Formula	Symmetry	Theory	G-modulus [GPa]	Modulus of elasticity [GPa]
Ag2SiSe3	Cmc21	r2SCAN meta-GGA	13	36